Calculated properties

## Rh(acac)(CO) adsorbed on Al/Rh-terminated RhAl(110), acac: acetylacetonate
rev-vdW-DF2 results
shortest bond from adsorbate Rh to surface Al: 2.38 Å
shortest bond from adsorbate Rh to surface Rh: 2.75 Å
shortest bond from adsorbate C to surface Rh: 2.00 Å
shortest bond from adsorbate O to surface Al: 1.89 Å
longest C-C bond length within the adsorbate: 1.50 Å
Rh-O bond length within the adsorbate: 2.08 Å

## silicon-rich hydrogenated amorphous silicon nitride (SiN:H) with 13% H (modelled as Si52N56H16), reaction Si-N + NH3 → Si-NH2 + H-N of one molecule with one Si-N bond, lowest found in a search over such bonds
rev-vdW-DF2 on r²SCAN+rVV10 geometries results
remark: the same calculation in r2SCAN+rVV10 missed its lab check on reaction energies; the glass is a bond-switching model
reaction energy (from the free gas and the empty glass, negative if favourable): -0.61 eV